First-principles data

PBEsol ΔSCF on r2SCAN+rVV10 geometries predicts that a surface Sn atom (bonded to 5 O; 1.6 Å below the surface's top heavy atom; one of 6 alike) of clean rutile SnO<sub>2</sub>(110) surface (remark: its lab check passed, but had no case like this; less sure, as electrons probably drifted into a level that the hole pulls down) has a ΔBE(Sn 3d5/2) vs. the substrate peak of 0.79 eV. HSE06 ΔSCF on r2SCAN+rVV10 geometries predicts that a Sn atom (in C6H20HfN3O3Sn; bonded to 3 O and N, and to 2 O of the surface) of the adsorbed product of the step Sn-O-H* + Hf(NMe2)4 → Sn-O-Hf(NMe2)3* + HNMe2 (earlier: SnCl4 binds at O-H and loses Cl as HCl, then H2O replaces the grafted group's Cl with OH, releasing HCl (three times)) on low-cristobalite SiO<sub>2</sub> (101) facet terminated by single silanols at 4.9/nm² (coverage = 0.61/nm2) (remark: not checked against measurements; the product may have lower forms; less sure, as electrons probably drifted into a level that the hole pulls down) has a Sn 3d5/2 BE shift from Sn with 4 bonded Cl neighbors in SnCl<sub>4</sub> vapor of -2.03 eV. HSE06 ΔSCF on r2SCAN+rVV10 geometries gives a Sn atom (bonded to 2 N) of gaseous bis(bis(trimethylsilyl)amido)tin (Sn(hmds)2) (free molecule) a core-level Sn 3d5/2 binding-energy shift (relative to Sn bonded to 4 C in gaseous SnMe4) of 0.66 eV. PBEsol ΔSCF on r2SCAN+rVV10 geometries predicts that a Sn atom (bonded to 3 Cu of the surface) of reacted SnI4 (split into I2Sn (on Cu) and 2 × I (on Cu)) on bare Cu(111) (coverage 1.14 per nm²) (remark: not checked against measurements; other products may be lower) has a Sn 3d5/2 binding energy shift relative to Sn bonded to 4 I in gas-phase SnI<sub>4</sub>, with the work function of the adsorbate-free surface added of -3.15 eV.